DFT results

SrMg3(P2O7)2 (P2_1/c) by r2SCAN + SOC → r²SCAN bandgap including SOC 6.14 eV
Cs4Na2BiAs (P-6m2) by r2SCAN + SOC → r²SCAN bandgap including SOC 0.22 eV
Li2TaNbO6 (P4mm) by r2SCAN + SOC → r²SCAN bandgap including SOC 2.55 eV
CsRbK2H4 (I4/mmm) by r2SCAN + SOC → r²SCAN bandgap including SOC 2.70 eV
Na2CdZn2O4 (C2/m) by r2SCAN + SOC → r²SCAN bandgap including SOC 1.44 eV
Ba3Ga4O9 (P-1) by r2SCAN + SOC → r²SCAN bandgap including SOC 3.61 eV
Fr2HF (I4_1/amd) by r2SCAN + SOC → r²SCAN bandgap including SOC 2.97 eV
Na3NpO4(OH)2 (Fdd2) by r2SCAN + SOC → r²SCAN bandgap including SOC 1.36 eV